crystal  space group  system  method  remark  S at carrier concentration 1e+18 cm⁻³ and T = 600 K [μV/K]  S at carrier concentration 1e+19 cm⁻³ and T = 600 K [μV/K]  S at carrier concentration 1e+20 cm⁻³ and T = 600 K [μV/K]
low-temperature monoclinic BaBiO3  P21/c  electrons  r²SCAN with spin–orbit coupling  The undoped crystal's own electrons and holes change the coefficient by 10 μV/K or more up to 10¹⁸ per cm³ at 300 K, up to 10¹⁹ at 600 K and up to 10²⁰ at 900 K, and the second set's often at heavier doping and lower temperature too. Those values hang on the gap, and on giving electrons and holes the same relaxation time. r2SCAN usually makes a gap too narrow. HSE06 gives these bands a gap of 0.60 eV  -76  -172  -140